Compound & Space group & System & Functional & Calculated band gap [eV] \\
\hline
Sc2In2Al3N7 & Cm, #8 & - & TPSS & 1.9 \\
BaLa3 & - & (11-20) film, about 11 Å thick, with Ca for the outermost Ba & DFT (r2SCAN) & 0.0 \\